First-principles data

crystal, system, functional, remark, result
V_O near the a-HfO2/a-InGaZn4O7 interface, "d = 6.7 Å from interface 1 into a-InGaZn4O7, first shell 2 Ga / 1 Zn", HSE, one site in one model; one charge is only metastable; not converged with the cell's size; a lower structure may be missing; this method missed its lab check; includes rebonding, ε_vert(+1→+2) − E_VBM(a-InGaZn4O7) 1.04 eV; relaxation energy after the vertical transition from charge +1 to +2 3.10 eV; mass-weighted distortion ΔQ (+2/+1) 13.4 amu^½ Å
interstitial O near the interface of amorphous Al2O3 on amorphous InGaZn4O7, "2.3 Å into the amorphous Al2O3 from interface 2, bonded to 3 Al at charge 0, bonded to 3 Al at charge -2", HSE, one site in one model; a metastable level; the defect moves or rebonds away from this site; not converged with the cell's size; this method missed its lab check, ε_vert(-1→-2) − E_VBM(a-InGaZn4O7) 3.17 eV; relaxation energy after the vertical transition from charge -1 to -2 1.76 eV; mass-weighted distortion ΔQ (-1/-2) 3.7 amu^½ Å